{"formula": "monoclinic RhInBr6 (rhodium indium bromide)", "sg": "C2, no. 5", "xc": "r2SCAN+D3(BJ)", "lowest zone-centre optic mode frequency (negative when imaginary) [1/cm]": 59.32}
{"formula": "orthorhombic BeCdSe2 (beryllium cadmium selenide)", "sg": "Pmc2_1, no. 26", "xc": "r²SCAN", "lowest zone-centre optic mode frequency (negative when imaginary) [1/cm]": 44.06}